First-principles data

[harmonic transition-state theory on optB88-vdW//rev-vdW-DF2] the reaction cyclo[CH2CH2CHCHCH2CHCHCH]* + O* → cyclo[CCHCH2CH2CHCHCH2CH]* + OH* on Pt(111) (remark: the same calculation in rev-vdW-DF2 missed its lab check on barriers): log10 of the forward rate constant in s⁻¹ at 200 °C, per site at unit coverages = -2.7, log10 of the forward rate constant in s⁻¹ at 300 °C, per site at unit coverages = 0.0, log10 of the forward rate constant in s⁻¹ at 400 °C, per site at unit coverages = 2.0, base-10 logarithm of the per-site reverse rate constant in s⁻¹ at 300 °C and unit coverages = 0.7
[r²SCAN+rVV10] amorphous HfO2 with an areal OH density of 6.7 groups/nm², reaction O-Hf(C5H5)(NMe2)2* + H2O → O-Hf(C5H5)(NMe2)(OH)* + HNMe2 (co-reactant's ligand exchange; following O-H* + HfCp(NMe2)3 → O-Hf(C5H5)(NMe2)2* + HNMe2; the grafted Hf is bonded to one O and one OH of the surface), slab model with a 1.19 nm² lateral cell (remark: not checked against measurements; one patch of a glass that a learned potential made): E_ads of the unreacted molecule (negative = bound) = -0.89 eV, energy of reaction between isolated reactants and isolated products = -0.93 eV, product-complex energy relative to the separated reactants (products adsorbed, not yet desorbed) = -1.67 eV, desorption energy of the gaseous product = 0.73 eV